First-principles data

[r2SCAN meta-GGA] a-InGaZnO4 model prepared by cooling at 3 K/ps, O atom (bonded to 2 In, 1 Ga and 1 Zn at 1.96 to 2.26 Å), defect-free, quenched sample 5 (remark: such values missed their lab check; a learned potential made the glass; the sign means little, as η is near 1): quadrupole coupling C_Q of ¹⁷O = 2.05 MHz, field-gradient asymmetry η = 0.99
[r2SCAN meta-GGA] non-crystalline In–Ga–Zn oxide with [In]:[Ga]:[Zn] = 2:2:1, O atom (bonded to 3 In at 2.06 to 2.10 Å), defect-free, quenched sample 2 (remark: such values missed their lab check; a learned potential made the glass): quadrupole coupling C_Q of ¹⁷O = 5.35 MHz, field-gradient asymmetry η = 0.22
[HSE06 hybrid DFT] fluorine interstitial (F_i) in a-In-Ga-Zn-O with In:Ga:Zn = 2:1:1, at a site where it rests at charge -1 as a fluoride ion, with F bonded to In at 2.14 Å, In at 2.22 Å, Fermi level at the conduction band minimum, against ½F2 (remark: a learned potential made the glass; not checked against measurements; one site in one model): formation energy (charge -1) = -3.23 eV
[r2SCAN meta-GGA] non-crystalline In–Ga–Zn oxide with [In]:[Ga]:[Zn] = 1:3:6, H atom (of a hydroxyl; nearest O at 0.974 and 2.25 Å; its O has Zn at 1.97 Å (which has 4 O), Zn at 2.18 Å (4 O), In at 2.20 Å (6 O)) at interstitial H (charge -1; as a hydroxyl; nearest metals Zn at 2.5 Å, Zn at 2.6 Å, In at 2.7 Å, Ga at 3.0 Å and Zn at 3.0 Å) (remark: such values missed their lab check, which had only other elements; a learned potential made the glass; it may ionize in a larger cell; metals trap two of the electrons, and in HSE06 such forms are almost never as stable as charge +1; includes a lasting rearrangement of the glass): quadrupole coupling C_Q of ²H = 0.276 MHz, field-gradient asymmetry η = 0.05